DFT results

With PBE, we obtain for a nanosheet of 3R-GaSe (4-layer slab) (remark: doubtful) an electron affinity of 4.1 eV. As measured, GaSe (phase not stated) has an electron affinity of 3.35 eV.
With WC, we obtain for the (11-20) surface of SrMg2N2 (P-3m1) (7.3 Å film) (remark: doubtful: it includes the strain energy of another functional's geometry) a surface energy of 1.4 J/m2.
With HSE06, we obtain for a neutral N-site vacancy (site 3 of 4) in ordered Ge1.5Sn1.5N4 (C2) (supercell of 28 atoms) (remark: doubtful) a net spin moment of the cell of 0.250 μB and a largest spin moment on one atom of 0.068 μB.
Calculations on the (11-20) surface plane of AlN (7.8 Å thick layer) with PBEsol (remark: doubtful: it includes the strain energy of another functional's geometry) yield a surface energy of 2.4 J/m2.